| crystal | symmetry | method | formation energy [eV per atom] | lab value |
|---|---|---|---|---|
| Y2SBr2 | #166 | r2SCAN+rVV10 | -2.1 | - |
| BaTl3 | P63/mmc | r2SCAN+rVV10 | -0.4 | - |
| CaTiO3 (calcium titanium oxide) | #148 | HSE | -3.2 | CaTiO3 (Pnma): formation enthalpy = -397.4 kcal/mol |
| Li2CaN2 | I4/mmm | r²SCAN | -0.4 | - |